Computed values

Calculations on Co2Cu3Li5O10 (C2/m) with r2SCAN+U yield a maximum local magnetic moment of 1.00 μ_B, a saturation magnetization of 0.00 T and an E(lowest non-FM order) − E(FM) of -20 meV per magnetic atom.
With r2SCAN+rVV10, we obtain for CdI2-type I2Mn a maximum local magnetic moment of 4.54 μ_B, a saturation magnetization of 0.00 T and an E(lowest non-FM order) − E(FM) of -4 meV per magnetic atom. As measured, it has an ordered moment of 4.6 μB (trigonal, for Mn, 1.3 K).
With r2SCAN meta-GGA, we obtain for Bi2Hf3TcZr3 (P-62m) (remark: the magnetic order is undecided) a maximum local magnetic moment of 0.07 μ_B, a saturation magnetization of 0.02 T and an abs((N_↑ − N_↓)/(N_↑ + N_↓)) at EF of 25 %.
Calculations on CaCuSi (P63/mmc) with r2SCAN meta-GGA (remark: the magnetic order is undecided) yield a maximum local magnetic moment of 0.04 μ_B, a saturation magnetization of 0.04 T and an abs((N_↑ − N_↓)/(N_↑ + N_↓)) at EF of 46 %.
With r2SCAN+rVV10, we obtain for CaMn2As2 (P-3m1) a maximum local magnetic moment of 4.02 μ_B, a saturation magnetization of 0.00 T and an E(lowest non-FM order) − E(FM) of -342 meV per magnetic atom.
With DFT (PBE), we obtain for Ni2Sr (P4/nmm) a maximum local magnetic moment of 0.32 μ_B, a saturation magnetization of 0.00 T, an abs((N_↑ − N_↓)/(N_↑ + N_↓)) at EF of 0.0 % and an E(lowest non-FM order) − E(FM) of -1 meV per magnetic atom.
Calculations on ZrTiGe2 (Cmcm) with r2SCAN meta-GGA yield a maximum local magnetic moment of 0.15 μ_B, a saturation magnetization of 0.03 T, an abs((N_↑ − N_↓)/(N_↑ + N_↓)) at EF of 5 % and an E(lowest non-FM order) − E(FM) of 5 meV per magnetic atom.
Calculations on Ru2Si2Yb (I4/mmm) with r2SCAN meta-GGA yield a maximum local magnetic moment of 0.36 μ_B, a saturation magnetization of 0.00 T, an abs((N_↑ − N_↓)/(N_↑ + N_↓)) at EF of 0.0 % and an E(lowest non-FM order) − E(FM) of -8 meV per magnetic atom.